[HSE] Co4Ge4Sn2Y in I-42m, No. 121, (001)-oriented surface, thickness t = 4.2 Å (remark: doubtful: it includes the strain energy of another functional's geometry): surface energy per unit area = 1.56 J/m^2